When the reaction HI* → H* + I* on Ir(111) precovered with 1.9 (Cp) per nm² (1.61 nm² surface supercell) is calculated with harmonic transition-state theory on rev-vdW-DF2 (remark: this method missed its lab check on clean surfaces' barriers; the layer has a lower arrangement that the search missed; counts from the reactant's rearranged layer; the top may be too high, as its layer is in a higher form than the reactant's; any barrier to entering the layer is left out; the saddle is mainly another motion than the bond's breaking), the log10 of the reactive sticking coefficient at 300 °C, neglecting site blocking by the layer is -0.2.

We ran harmonic transition-state theory on r²SCAN+rVV10//rev-vdW-DF2 on the reaction Rh(EtCp)(CO)2* → Rh(EtCp)(CO)* + CO* on Rh(111) precovered with 7.6 CO per nm² (1.57 nm² surface supercell) (remark: the same calculation in rev-vdW-DF2 missed its lab check on clean surfaces' barriers; any barrier to entering the layer is left out; the slab's lower magnetic state isn't used; may be too fast, as any rise to the separated fragments isn't counted) and found that its log10 of the reactive sticking coefficient at 300 °C, neglecting site blocking by the layer is 0.0.

When the dissociation of adsorbed CH3CH2OH into adsorbed CH3CH2O and H on the Ru(0001) surface precovered with 1.9 MeCp ligands per nm² (1.59 nm² surface supercell) is calculated with harmonic transition-state theory on r²SCAN+rVV10//rev-vdW-DF2 (remark: the same calculation in rev-vdW-DF2 missed its lab check on clean surfaces' barriers; any barrier to entering the layer is left out), the log10 of the reactive sticking coefficient at 300 °C, neglecting site blocking by the layer is -0.1.

We ran harmonic transition-state theory on optB88-vdW//rev-vdW-DF2 on the reaction MoHCp(CO)3* → MoHCp(CO)2* + CO* on Mo(110) precovered with 9.1 NH per nm² (1.75 nm² surface supercell) (remark: the same calculation in rev-vdW-DF2 missed its lab check on clean surfaces' barriers; the layer has a lower arrangement that the search missed; may be too fast, as any rise to the separated fragments isn't counted) and found that its log10 of the reactive sticking coefficient at 300 °C, neglecting site blocking by the layer is 0.0.

When the reaction Al(EtCp)Cl2* → Al(EtCp)Cl* + Cl* on Al-terminated NiAl(100) is calculated with harmonic transition-state theory on RPBE//rev-vdW-DF2, the log10 γ at 300 °C, γ = reaction probability per gas-surface collision is 0.0.